H at the asymmetric 52.2° grain boundary (3 -4 0)/(2 -11 10) (Σ75) in bcc W, lowest arrangement found, 2.66 solute atoms per nm² by r2SCAN => shortest H-W contact 1.89 Å, avg. Bader charge (H solutes) -0.46 e, average Voronoi volume of the H solute atoms 11.2 Å³
CW2 [P-31m], one H atom captured by the W monovacancy, H adjacent to 3 W and 1 C by r2SCAN => nearest H–W separation 1.79 Å, nearest H–C separation 2.18 Å, distance from H to the nearest ideal W lattice site (vacant) 1.49 Å